We ran LAK on r2SCAN geometries on an O atom (bonded to 2 In, 1 Ga and 1 Zn; to 1 In, 1 Ga and 2 Zn without the defect; 3.54 Å from the defect) at an O vacancy (charge +2; the missing O was bonded to 2 In and 2 Zn; nearest metals In at 2.2 Å, In at 2.4 Å, Zn at 2.7 Å, Zn at 2.9 Å and Zn at 3.1 Å) in melt-quenched amorphous InGaZnO4 (quench rate 270 K/ps) (remark: such values missed their lab check; a learned potential made the glass) and found that its ¹⁷O quadrupole coupling constant (C_Q) is -1.95 MHz.